Simulation summary

Task: estimate the r2SCAN result for Co2MnGe (Fm-3m).
Answer: interband part of Im ε(ω) at a photon energy of 2 eV 9.9

Task: estimate the r2SCAN result for PdMgCe (P-62m).
Answer: interband part of Im ε(ω) at a photon energy of 3 eV 8.7 and interband part of Im ε(ω) at a photon energy of 5 eV 6.0

Q: What does r2SCAN give for Pd7Co (Fm-3m)?
A: The interband part of Im ε(ω) at a photon energy of 3 eV is 10 and the interband part of Im ε(ω) at a photon energy of 5 eV is 5.4.